* the reaction N2O* → NO* + N* on Ru(0001) precovered with 2.0 CH2CHCHCH2 per nm², 1.02 nm² cell: rev-vdW-DF2 (remark: this method missed its lab check on clean surfaces' barriers; the clean surface's value is doubtful) energy of the transition state less that on the clean surface, both relative to the gas -0.17 eV
* reaction Ir(C2H4)2(acac)* → Ir(C2H4)(acac)* + C2H4* on Ir(111) precovered with 7.4 O per nm², 1.61 nm² cell, acac: acetylacetonate: rev-vdW-DF2 (remark: this method missed its lab check on clean surfaces' barriers; the clean surface's value is doubtful; it binds differently on the clean surface) energy of the transition state less that on the clean surface, both relative to the gas 1.49 eV
* reaction Rh(EtCp)(cod)* + O* → Rh(cyclo[CCH2CH2CHCHCH2CH2CH])(EtCp)* + OH* on Rh(211) precovered with 7.9 O per nm², 1.78 nm² cell, cod: 1,5-cyclooctadiene: RPBE//rev-vdW-DF2 (remark: the barrier may be too high, as the path starts above the reactants' lowest state; the surface itself rearranges; it binds differently on the clean surface; the clean surface's cell may differ in width) energy of the transition state less that on the clean surface, both relative to the gas 1.97 eV
* the reaction HCHO* → CH2* + O* on Mo(110) precovered with 2.3 (Cp) per nm², 1.75 nm² cell: optB88-vdW//rev-vdW-DF2 (remark: the same calculation in rev-vdW-DF2 missed its lab check on clean surfaces' barriers; the clean surface's cell may differ in width) energy of the transition state less that on the clean surface, both relative to the gas 0.05 eV
* the reaction SiH3Cl* → SiH2Cl* + H* on Si-terminated CoSi2(111) precovered with 1.8 PF3 per nm², 1.12 nm² cell: rev-vdW-DF2 (remark: this method missed its lab check on clean surfaces' barriers; the saddle is mainly another motion than the bond's breaking; DFT didn't follow the whole path; the clean surface's value is doubtful) energy of the transition state less that on the clean surface, both relative to the gas 0.19 eV
* reaction SiH2I2* → SiH2I* + I* on Si-terminated tetragonal MoSi2(112) precovered with 3.6 (Cp) per nm², 1.65 nm² cell: rev-vdW-DF2 (remark: this method missed its lab check on clean surfaces' barriers; the layer rearranges into a higher form than its reference, and a lower one may exist; the search may have missed a lower arrangement of the layer; the clean surface's cell may differ in width) energy of the transition state less that on the clean surface, both relative to the gas 1.12 eV
* TiI4* + H* → TiI3* + HI* at the Al-terminated (110) facet of Al3Ti with 17.1 H per nm² already preadsorbed, 1.4 nm² cell: RPBE//rev-vdW-DF2 (remark: the surface itself rearranges; the layer rearranges into a higher form than its reference, and a lower one may exist; close to its periodic image, so may depend on the cell's size; the search may have missed a lower arrangement of the layer; the clean surface's value is doubtful) energy of the transition state less that on the clean surface, both relative to the gas 1.29 eV